Calculated properties

| crystal | symmetry | system | functional | result |
|---|---|---|---|---|
| (010)-oriented HfTiGe2 surface | Amm2 | 7.6 Å thick | DFT (PBEsol) | ⟨dNN⟩ 2.664 angstrom; height difference between the highest and lowest nuclei in the film 5.980 angstrom; shortest nearest-neighbor distance 2.603 angstrom |
| (001)-oriented monoclinic CoSb2 surface | - | 11.5 Å thick | DFT (PBEsol) | ⟨dNN⟩ 2.457 angstrom; height difference between the highest and lowest nuclei in the film 9.559 angstrom; shortest nearest-neighbor distance 2.405 angstrom |
| Bi6Sb2SeS11 | - | sheet | DFT (PBEsol) | ⟨dNN⟩ 2.710 angstrom; separation of the outermost nuclei along the surface normal 6.706 angstrom; unit-cell edge length a 7.922 angstrom; unit-cell parameter b 13.77 angstrom; mean separation ⟨d⟩ between selenium and its 3 closest neighbors 2.961 angstrom; mean separation ⟨d⟩ between sulfur and its 3 closest neighbors 2.761 angstrom |
| (100)-oriented SrZnNF surface | P4/nmm | 3.7 Å thick | DFT (PBEsol) | ⟨dNN⟩ 2.185 angstrom; height difference between the highest and lowest nuclei in the film 2.465 angstrom; shortest nearest-neighbor distance 2.014 angstrom |